* ordered PbSe$_{0.5}$Te$_{0.5}$ (space group R3m), substitutional Sb on the Se site, 1 in 7: MGGAC (remark: doubtful) cell spin magnetic moment 0.465 μB, highest spin moment of any atom 0.083 μB
* Sr$_3$Fe$_3$Si$_2$SbO$_{14}$ (space group P321), substitutional Mn on the Fe site, 1 in 6: BEEF-vdW (remark: not the ground state) cell spin magnetic moment 29 μB, highest spin moment of any atom 3.959 μB